Within DFT-r2SCAN, W solute at the Ir Σ5(210)[001] STGB (fcc) (with 1.21 solute atoms per square nanometre) (remark: this method missed its lab check) is found to have an E_seg at the most stable site (reference: most stable site in bulk Ir, negative = bound) of -0.11 eV.